[r²SCAN+SOC] PtGe2 (Pnnm, No. 58), +2% biaxial strain in the (001) plane: electronic DOS in a window of about ±0.2 eV centered on the Fermi energy = 0.349 states/eV per atom
[DFT (r2SCAN)] L12 NbAl3: electronic DOS in a window of about ±0.2 eV centered on the Fermi energy = 0.501 states/eV per atom, average Fermi velocity = 5.578 10⁵ m/s
[DFT-PBEsol] Y2CoRu3P4 (C222, No. 21): electronic DOS in a window of about ±0.2 eV centered on the Fermi energy = 0.511 states/eV per atom
[DFT (LDA)] TiNbAgAl5 (P4/mmm, No. 123), on the lattice of TiNbCuAl5: electronic DOS in a window of about ±0.2 eV centered on the Fermi energy = 0.763 states/eV per atom
[hybrid DFT (HSE06)] Zr2GaSb3 (P-4m2, No. 115), +3.6% shear strain between [100] and [001]: electronic DOS in a window of about ±0.2 eV centered on the Fermi energy = 0.292 states/eV per atom, strain energy per atom = 6.328 meV per atom, stress in shear = 2.500 GPa
[PBEsol+SOC] Fe2Ni3 (I4/mmm, No. 139): electronic DOS in a window of about ±0.2 eV centered on the Fermi energy = 0.752 states/eV per atom, highest spin moment of any atom = 2.626 μ_B, maximum absolute m_orb over all atomic sites = 0.055 μ_B
[HSE12s] Ca2AgGa (Fm-3m, No. 225): electronic DOS in a window of about ±0.2 eV centered on the Fermi energy = 0.535 states/eV per atom, average Fermi velocity = 7.549 10⁵ m/s, isotropic shear modulus μ (Hill approximation) = 21.61 GPa, E_VRH = 54.25 GPa, C11 = 52.13 GPa, C12 = 29.34 GPa
[optB86b-vdW] W4Rh (R-3m): electronic DOS in a window of about ±0.2 eV centered on the Fermi energy = 1.139 states/eV per atom
[hybrid DFT (HSE06)] Zr4LiCu (Cmmm, No. 65): electronic DOS in a window of about ±0.2 eV centered on the Fermi energy = 0.455 states/eV per atom
[DFT-PBEsol] Y2HfN3 (P-3m1): electronic DOS in a window of about ±0.2 eV centered on the Fermi energy = 0.183 states/eV per atom, isotropic shear modulus μ (Hill approximation) = 150.5 GPa, E_VRH = 363.2 GPa, C11 = 399.4 GPa, C12 = 101.8 GPa, C13 = 114.5 GPa
[DFT (LDA)] Mn2CoZn (P4mm, No. 99), at 2.5 GPa: electronic DOS in a window of about ±0.2 eV centered on the Fermi energy = 1.018 states/eV per atom, average Fermi velocity = 1.552 10⁵ m/s, spin polarization near the Fermi level = 31.52 %, highest spin moment of any atom = 2.987 μ_B
[MS-B86bl] PtCu2Al (P4/mmm, No. 123): electronic DOS in a window of about ±0.2 eV centered on the Fermi energy = 0.387 states/eV per atom, average Fermi velocity = 6.590 10⁵ m/s
[PBEsol+SOC] TaCoCu4 (F-43m, No. 216), on the lattice of TaIrCu4: electronic DOS in a window of about ±0.2 eV centered on the Fermi energy = 0.420 states/eV per atom, highest spin moment of any atom = 0.287 μ_B, maximum absolute m_orb over all atomic sites = 0.027 μ_B
[TPSS] L12 CoPt3: electronic DOS in a window of about ±0.2 eV centered on the Fermi energy = 1.052 states/eV per atom, average Fermi velocity = 3.518 10⁵ m/s, spin polarization near the Fermi level = -20.45 %, highest spin moment of any atom = 2.048 μ_B [experiment: ordered moment 1.64 μB (L1_2 ordered, for Co, bulk, chemically ordered, polarized neutron scattering)]
[SCAN] Hf2MoPd (Fm-3m, No. 225): electronic DOS in a window of about ±0.2 eV centered on the Fermi energy = 0.362 states/eV per atom, average Fermi velocity = 4.460 10⁵ m/s
[DFT (r2SCAN)] SrSb (P63/mmc), on the lattice of CaSb (remark: doubtful): electronic DOS in a window of about ±0.2 eV centered on the Fermi energy = 0.374 states/eV per atom, average Fermi velocity = 5.626 10⁵ m/s
[DFT-PBEsol] HfTi2N (Cmmm): electronic DOS in a window of about ±0.2 eV centered on the Fermi energy = 0.413 states/eV per atom, average Fermi velocity = 3.716 10⁵ m/s, isotropic shear modulus μ (Hill approximation) = 97.53 GPa, E_VRH = 242.3 GPa, orientationally averaged unscreened plasma frequency = 3.562 eV, mean ρ0 × λ over crystal directions = 17.88 10⁻¹⁶ Ω m²
[DFT (LDA)] BaCaIr2N2 (P-4m2, No. 115): electronic DOS in a window of about ±0.2 eV centered on the Fermi energy = 0.326 states/eV per atom
[DFT-PBEsol] BaScAu2Ga2 (P-3m1, No. 164): electronic DOS in a window of about ±0.2 eV centered on the Fermi energy = 0.554 states/eV per atom, isotropic shear modulus μ (Hill approximation) = 31.31 GPa, E_VRH = 82.04 GPa, C11 = 153.7 GPa, C12 = 71.35 GPa, C13 = 29.18 GPa
[DFT (r2SCAN)] Sc2RuP (Amm2, No. 38): electronic DOS in a window of about ±0.2 eV centered on the Fermi energy = 0.575 states/eV per atom, average Fermi velocity = 3.176 10⁵ m/s, orientationally averaged unscreened plasma frequency = 3.157 eV, mean ρ0 × λ over crystal directions = 18.20 10⁻¹⁶ Ω m²
[DFT (r2SCAN)] In2GeBi2 (C2/m, No. 12), on the lattice of In2SnBi2 (remark: doubtful): electronic DOS in a window of about ±0.2 eV centered on the Fermi energy = 0.380 states/eV per atom
[WC] WCoCu (Imm2, No. 44), on the lattice of WCoPt: electronic DOS in a window of about ±0.2 eV centered on the Fermi energy = 0.765 states/eV per atom, average Fermi velocity = 3.068 10⁵ m/s
[DFT-PBEsol] Sr2Y (R-3m): electronic DOS in a window of about ±0.2 eV centered on the Fermi energy = 1.921 states/eV per atom, average Fermi velocity = 1.564 10⁵ m/s, orientationally averaged unscreened plasma frequency = 2.013 eV, Drude plasma frequency for light polarized along c = 2.018 eV, mean ρ0 × λ over crystal directions = 21.70 10⁻¹⁶ Ω m², basal-plane ρλ = 21.58 10⁻¹⁶ Ω m²
[DFT (r2SCAN)] HfCu4Ga (F-43m, No. 216): electronic DOS in a window of about ±0.2 eV centered on the Fermi energy = 0.533 states/eV per atom, orientationally averaged unscreened plasma frequency = 4.149 eV, mean ρ0 × λ over crystal directions = 11.54 10⁻¹⁶ Ω m²